RPBE//r²SCAN+rVV10 gives the etch step (*NH)(*O)2SiF + HF(g) + NH3(g) → (*O)2SiF2···*NH2 + NH3(g) (HF adding across the Si-N back bond, with NH3 as the proton's relay; NH in place of one of the site's O neighbours) on α-cristobalite SiO2(101) with 4.9 single silanols per nm² (1.63 nm² cell) (remark: r2SCAN+rVV10 missed its lab check on barriers; a higher saddle may lie on the way; the saddle covers only a later part of the step; the saddle covers only part of the step) a barrier for the reverse step, starting from the adsorbed products of 0.25 eV. RPBE//r²SCAN+rVV10 predicts that the reaction Ti(NMe2)4 → Ti(NMe2)3* + NMe2* (dissociative adsorption) on bare β-Si3N4(0001) (cell area 1.50 nm²) (remark: r2SCAN+rVV10 missed its lab check on barriers; a lower path may exist; other bonds change too) has a barrier ΔE‡ to the back reaction of 1.82 eV. RPBE gives a Si dangling bond (backed by two Si and one Ge, a centre of the Pb family) near the interface of SiO2 on Si0.5Ge0.5(001) strained to Si (0.9 Å into the Si0.5Ge0.5 from interface 1, total charge 0, reaction: Si• + HCl → Si-Cl + H) (remark: one path at one site in one model; a route with other bond changes is lower; the released atom ends up bonded, not free; the products have a lower arrangement; not checked against measurements) an energy of the transition state relative to the final state of 0.95 eV. rev-vdW-DF2//r²SCAN+rVV10 predicts that the reaction AlCl3(g) → AlCl2* + Cl* (dissociative adsorption) at two bonded surface atoms (bare Si and bare Si) on otherwise H-terminated Si(110) (1.25 nm² supercell) (remark: r2SCAN+rVV10 missed its lab check on barriers; a higher saddle may lie on the way; the saddle covers only a later part of the step; the saddle covers only part of the step) has a ΔE‡_rev of 0.02 eV. HSE06-D3(BJ)//r²SCAN+rVV10 gives the etch step (*Ge)2(*GeI)GeI + I(g) → (*Ge)2GeI2 + *GeI• (I• breaking the Ge-Ge dimer bond) on Ge(100)(2×1)-I, one I atop each dimer atom (1.28 nm² supercell) (remark: this method missed its lab check on barriers; a barrierless path may exist; its electronic state is in doubt; semilocal DFT tends to lower or remove radicals' barriers; the product isn't quite the equation's) an Ea,rev (from an intermediate) of 0.60 eV.